{"formula": "Al2GaZn9", "sg": "P4/mmm", "xc": "r2SCAN meta-GGA", "volume [Å³/atom]": 14.9}
{"formula": "Ga7In12Mg", "sg": "R-3", "xc": "r2SCAN meta-GGA", "volume [Å³/atom]": 23.5}
{"formula": "Ti5Os2", "sg": "R-3m", "xc": "r2SCAN meta-GGA", "volume [Å³/atom]": 15.5}
{"formula": "ScMgZr6", "sg": "Amm2", "xc": "r2SCAN meta-GGA", "volume [Å³/atom]": 23.3}